First-principles data

CaPd3ZnAl (P2/m) / DFT-r2SCAN / average Pd-site bond length (first coordination sphere): 2.827 Å